Simulation summary

Compound	Space group	System	Method	Remark	Result
amorphous multicomponent oxide with In, Ga and Zn cations in a mole ratio of 2:1:1	-	O atom (neighbours Ga at 1.83 Å (which has 4 O), In at 2.10 Å (6 O), In at 2.21 Å (6 O)), pristine structure from quench run 5, 1 eV line broadening, absolute energy scale set by the measured peak of ZnO	r²SCAN with half a core hole	not checked against measurements; a learned potential made the glass	peak cross-section of the O K-edge absorption (1st of 2 peaks) 1.39 Mb; peak cross-section of the O K-edge absorption (2nd of 2 peaks) 0.83 Mb
cubic RuTi	Pm-3m, #221	Ti-site Ag, Δμi ≤ 0 and vacancy E_f ≥ 0 as the only bounds on the rich limits, no limits from other compounds	DFT-r2SCAN	not checked against measurements; may not be converged with the cell's size	solution energy (Ru-rich, Ag from bulk Ag) 1.14 eV; solution energy (Ti-rich, Ag from bulk Ag) 2.84 eV